Computed values

## amorphous SiO2 with 4.1 OH per nm², HfCl4 adsorbed on a full inhibitor layer of (3-aminopropyl)triethoxysilane (bound by APTES + H* → SiC7H18NO2* + C2H6O; 1.4 per nm²), less one molecule per cell,, 1.45 nm² cell, gas at 10 Pa
transition-state theory on r²SCAN+rVV10 results
remark: not checked against measurements; one patch of a glass that a learned potential made; the slab has a lower form; with estimated vibrations
log10 of the equilibrium fractional coverage by the intact molecule, ignoring reactions (250 °C): 0.0

## Al-decorated Σ7(321)/[-111] STGB in bcc-Mo, 1.08 at/nm² of solute
DFT (PBEsol) results
remark: the same calculation in r2SCAN missed its lab check
segregation energy from its most stable site in bulk Mo (negative if bound) (most stable site): -0.34 eV

## monoclinic HfO2 (P21/c), S on O's site, on the 4e site with 3 Hf + 1 O neighbours at a mean 2.19 Å, in the growth that favours it most, with chemical potentials relative to the elements of 0 eV for S and -2.99 eV for O
r²SCAN with HSE06 band edges results
remark: not checked against measurements
formation energy with Fermi level at valence band top (charge +3): -2.60 eV
formation energy with Fermi level at valence band top (charge +2): -1.64 eV
formation energy with Fermi level at valence band top (charge +1): 0.65 eV
formation energy with Fermi level at valence band top (charge 0): 2.22 eV
formation energy with Fermi level at valence band top (charge -1): 7.90 eV
formation energy with Fermi level at valence band top (charge -2): 13.24 eV

## bixbyite In2O3 (Ia-3), atom: In with 6 O at 2.13 to 2.23 Å
r²SCAN ΔSCF results
remark: such values missed their lab check
core-level In 3d binding-energy shift (relative to the mean over In's sites in the perfect crystal): 0.01 eV

## gaseous MoOClBr⁺, doublet, cation of: bromochlorooxomolybdenum
ωB97X-D3(BJ) results
Hirshfeld charge on the Mo atom: 1.00 e
Hirshfeld charge on the O atom: -0.15 e
Hirshfeld charge on the Cl atom: 0.04 e
Hirshfeld charge on the Br atom: 0.12 e
Hirshfeld spin population on the Mo atom: 0.91
Hirshfeld spin population on the O atom: -0.03

## RuH<sub>2</sub>(PF<sub>3</sub>)<sub>2</sub> adsorbed on the Ru(0001) surface
rev-vdW-DF2 results
remark: a ligand is bound by another atom than usual
net Bader charge on the adsorbate: -0.35 e
work function change on adsorption (one adsorbate per 1.02 nm²): -0.01 eV
highest harmonic wavenumber of the adsorbate: 1571 cm-1

## gas-phase dipolar dissociation e⁻ + SnH<sub>2</sub>(C<sub>2</sub>H<sub>4</sub>) → SnH<sub>2</sub>⁻ + C<sub>2</sub>H<sub>4</sub>⁺ + e⁻
ωB97M-V//ωB97X-D3(BJ) results
remark: not checked against measurements
thermochemical threshold energy at 0 K: 9.61 eV

## β-Si<sub>3</sub>N<sub>4</sub>, V<sub>N</sub> defect, -2 charge state, spin-1/2, at the N site with 3 Si neighbors at an average distance of 1.74 Å, near-Cs symmetry
PBEsol on HSE06 geometries results
net spin on all the N atoms: 0.30 electrons
net spin on all the Si atoms: 0.70 electrons

## F-terminated Si(100)-(2×1), one F per dimer atom, etch step (*Si)2GeF2 + F(g) → Ge-F-Si, with the radical bridging the two atoms whose bond has parted (F• breaking the Ge-Si back bond, from the Ge side; once the site has reacted with 1 F2; Ge in place of the reacting Si atom), A = 1.18 nm² per surface cell
rev-vdW-DF2//r²SCAN+rVV10 results
remark: not checked against measurements; its electronic state is in doubt; other bonds change too
reaction energy (from the separated reactants to the product): -2.92 eV

## clean amorphous InGaZnO<sub>4</sub>, In atom (bonded to 2 C and N, and to O of the surface) of intact adsorbed (3-dimethylaminopropyl)dimethylindium, 0.86 nm⁻² coverage
PBEsol ΔSCF on r²SCAN+rVV10 geometries results
remark: its lab check passed, but had no case like this; one small patch, and a learned potential made the glass; partly dissociated, with a bond stretched by over 18%; its calibration, in a metal, may not carry over; at best metastable, as a reacted form is lower
core-level In 3d5/2 binding energy (from the vacuum level of the adsorbate-free surface, calibrated to one measured line): 450.66 eV

## cyclo[CH(SiI<sub>2</sub>)CHCHCHCH]* → cyclo[CH(SiI)CHCHCHCH]* + I* on the Si-terminated (111) surface of NiSi<sub>2</sub>
r²SCAN+rVV10//rev-vdW-DF2 results
remark: not checked against measurements
reaction energy (each species adsorbed separately): -0.03 eV

## Al–O bond cleavage in Al(OH)<sub>2</sub>(H<sub>2</sub>O)-OAl(OH)<sub>2</sub>(H<sub>2</sub>O) (a cluster model of Al<sub>2</sub>O<sub>3</sub>) by Cl⁻ in aqueous solution, pathway with the entering group first bound to the metal, at 1 M etchant with 3 more explicit waters
ωB97M-V/C-PCM//B3LYP-D4 results
remark: this method missed its lab check; includes the metal's uptake of water; the metal may hold too few waters; forms with a further bridge, which can be much lower, were left out
Gibbs energy of the reactant complex relative to the separated reactants (25 °C): -14.2 kJ/mol
Gibbs energy of the first transition state relative to the separated reactants (Al-Cl forms, 25 °C): -5.7 kJ/mol
Gibbs energy of the intermediate relative to the separated reactants (with the bond whole and a new group other than water on the metal, 25 °C): -0.6 kJ/mol
Gibbs energy of the second transition state relative to the separated reactants (Al-O breaks, 25 °C): 23.1 kJ/mol
Gibbs energy of the product complex relative to the separated reactants (25 °C): 14.3 kJ/mol